Computed values

SnSi₃CGe₃ (Cm), biaxially strained by +3% in the (001) plane
functional: B3PW91
calculated Eg: 0.89 eV

Ge₃N₄ (P31c), -2.25% strain applied along the [11̄00] axis
functional: HSE06@PBE
calculated Eg: 3.86 eV